First-principles data

CdZnS2 (Pna21), (010) surface, 11.9 Å film
functional: Stillinger-Weber (force field)
surface formation energy: 1.04 J m⁻²

(10-10)-oriented hexagonal FePt5 surface (P-62m), 4.1 Å film
functional: SevenNet-0 (machine-learned potential)
surface formation energy: 1.71 J m⁻²